First-principles data

compound  space group  method  result
ordered Zr0.5Ti0.5Co  P4/mmm  r²SCAN  saturation magnetisation μ_0M_s 0.38 T; spin polarization at EF 59 %
V2CrFeO8  C2/m  r2SCAN+U shifted to the HSE06 gap  index of refraction at 589 nm for light polarized 31° from the c-axis 2.29; refractive index at 589 nm in a direction 5° from the b axis 2.36; refractive index for 589 nm light polarised at an angle of 49° to the a-axis 2.40
Ru2NbHf  P4/mmm  r²SCAN  principal component of the electric field gradient at the hafnium site -0.92 ×10²¹ V/m²; EFG asymmetry (Hf) 0.00; absolute value of eQV_zz/h at the hafnium nucleus 74.6 MHz; highest pure quadrupole resonance frequency of hafnium 16.0 MHz; principal component of the electric field gradient at the niobium site 0.47 ×10²¹ V/m²; EFG asymmetry (Nb) 0.00
SnGaAg5  C2/c  r²SCAN  theoretical band gap with SOC 0.00 eV